vacant O site in amorphous InGaZnO4 (270 K/ps quench) (number of atoms: 168, sample index: 2, Fermi level: CBM, reference: ½O2) was studied in HISS (remark: a learned potential made the glass; not checked against measurements; corrected for the glass's own relaxation), where its minimum formation energy among the sites for charge +2 equals 2.77 eV.
Within DD-PBE0, oxygen vacancy in amorphous In–Ga–Zn–O (In:Ga:Zn = 3:1:1) (number of atoms: 168, sample index: 7, Fermi level: CBM, reference: ½O2) (remark: a learned potential made the glass; not checked against measurements) is found to have a minimum formation energy among the sites for charge +2 of 2.28 eV and a minimum formation energy among the sites for charge 0 of 2.37 eV.
an O vacancy in amorphous Ga-Zn oxide (Ga:Zn = 1:2) (156-atom sample no. 6, Fermi level at the conduction band minimum, against ½O2) was studied in HSE06 (relaxed in HSE06) (remark: a learned potential made the glass; not checked against measurements), where its minimum formation energy among the sites for charge +2 equals 3.59 eV.
hydrogen interstitial (H_i) in amorphous In-Ga oxide with In:Ga = 2:1 (number of atoms: 180, sample index: 4, Fermi level: CBM, reference: ½H2) was studied in HISS (remark: a learned potential made the glass; not checked against measurements), where its minimum formation energy among the sites for charge +1 equals -0.79 eV and its minimum E_form over sites (q = -1, non-hydride structures omitted at q = -1) equals 0.10 eV.
Within HSE06, hydrogen interstitial (H_i) in amorphous In-Zn oxide with In:Zn = 1:3 (number of atoms: 153, sample index: 2, Fermi level: CBM, reference: ½H2) (remark: a learned potential made the glass; not checked against measurements) is found to have a minimum formation energy among the sites for charge +1 of -1.44 eV and a minimum E_form over sites (q = -1, non-hydride structures omitted at q = -1) of 1.03 eV.
oxygen vacancy in amorphous mixed In–Ga oxide, metal ratio In:Ga = 1:1 (number of atoms: 180, sample index: 4, Fermi level: CBM, reference: ½O2) was studied in HSE06 (relaxed in HSE06) (remark: a learned potential made the glass; not checked against measurements), where its minimum formation energy among the sites for charge 0 equals 2.04 eV.
Within HISS, hydrogen interstitial (H_i) in amorphous Ga-Zn oxide with Ga:Zn = 1:1 (number of atoms: 162, sample index: 3, Fermi level: CBM, reference: ½H2) (remark: a learned potential made the glass; not checked against measurements) is found to have a minimum formation energy among the sites for charge +1 of -0.22 eV and a minimum E_form over sites (q = -1, non-hydride structures omitted at q = -1) of -0.84 eV.
Within HSE06, an O vacancy in amorphous In-Ga-Zn oxide (In:Ga:Zn = 1:1:4) (156-atom sample no. 1, Fermi level at the conduction band minimum, against ½O2) (remark: a learned potential made the glass; not checked against measurements) is found to have a minimum formation energy among the sites for charge +2 of 2.20 eV and a minimum formation energy among the sites for charge 0 of 2.29 eV.
interstitial H in amorphous In-Ga-Zn-O with an In:Ga:Zn atomic ratio of 2:2:1 (number of atoms: 168, sample index: 8, Fermi level: CBM, reference: ½H2) was studied in HSE06 (relaxed in HSE06) (remark: a learned potential made the glass; not checked against measurements), where its minimum formation energy among the sites for charge +1 equals -0.86 eV, its minimum E_form over sites (q = -1, non-hydride structures omitted at q = -1) equals 0.63 eV and its formation energy at the energetically preferred site for a hydroxyl beside a pair of trapped electrons, net charge -1 equals 0.27 eV.
Within HISS, an O vacancy in amorphous Ga2O3 (180-atom sample no. 6, Fermi level at the conduction band minimum, against ½O2) (remark: a learned potential made the glass; not checked against measurements) is found to have a minimum formation energy among the sites for charge 0 of 3.36 eV.
Within DD-PBE0, interstitial H in amorphous In-Ga-Zn-O with an In:Ga:Zn atomic ratio of 5:1:6 (number of atoms: 162, sample index: 2, Fermi level: CBM, reference: ½H2) (remark: a learned potential made the glass; not checked against measurements; includes a lasting rearrangement of the glass) is found to have a formation energy at the energetically preferred site for a hydroxyl beside a pair of trapped electrons, net charge -1 of -0.19 eV.
Within r2SCAN, interstitial H in amorphous In-Ga-Zn-O with an In:Ga:Zn atomic ratio of 4:1:1 (number of atoms: 174, sample index: 2, Fermi level: CBM, reference: ½H2) (remark: a learned potential made the glass; not checked against measurements) is found to have a minimum formation energy among the sites for charge +1 of -1.34 eV and a minimum E_form over sites (q = -1, non-hydride structures omitted at q = -1) of 0.95 eV.